Simulation summary

Within G0W0@ωB97X-D3(BJ)//ωB97X-D3(BJ), gaseous ScEt2(OH) (name: diethyl(hydroxo)scandium) (remark: not checked against measurements) is found to have a BE of occupied level 1 (levels counted from the highest, degeneracies grouped) of 8.1 eV, a BE of occupied level 2 (levels counted from the highest, degeneracies grouped) of 8.5 eV, a BE of occupied level 3 (levels counted from the highest, degeneracies grouped) of 11.1 eV, a BE of occupied level 4 (levels counted from the highest, degeneracies grouped) of 12.3 eV, a BE of occupied level 5 (levels counted from the highest, degeneracies grouped) of 13.0 eV and a BE of occupied level 6 (levels counted from the highest, degeneracies grouped) of 14.6 eV.